We ran DFT (r2SCAN) on the Mg-Zn compound Mg₂Zn₅ in Ibam and found that its formation energy is -0.07 eV atom⁻¹. We ran r²SCAN+U on RaYCuFeO₅ in P4mm and found that its formation energy is -2.44 eV atom⁻¹.